Simulation summary

Crystal & Space group & Method & Formation energy [eV atom⁻¹] \\
\hline
SnSiGe2 & P3m1 & GGA-PBEsol & 0.10 \\